## NbMoCN (P-6m2)
r²SCAN results
V/N: 10.7 Å³ per atom

## CdHg2ZnTeS3 (Amm2)
r2SCAN+D3(BJ) results
V/N: 25.9 Å³ per atom